| crystal | functional | remark | hopping rate per path along the step edge, at its foot, at 25 °C [s⁻¹] | hopping rate per path along the step edge, at its foot, at 100 °C [s⁻¹] | hopping rate per path along the step edge, at its foot, at 250 °C [s⁻¹] | hopping rate per path along the step edge, at its foot, at 400 °C [s⁻¹] |
|---|---|---|---|---|---|---|
| one adsorbed Al atom at a B-type step (triangular microfacet) of Al(111) with an alternating Al–Cu step edge | transition-state theory on PBEsol with r²SCAN+rVV10's prefactor | the same calculation in r2SCAN+rVV10 missed its lab check on barriers; the added element's arrangement is assumed | 47000 | 1.8e+06 | 1.2e+08 | 1.2e+09 |
| single Zr adatom at a B-type step on Zr(0001) | transition-state theory on PBEsol | the same calculation in r2SCAN+rVV10 missed its lab check on barriers | 2.3e+07 | 2.3e+08 | 3e+09 | 1.3e+10 |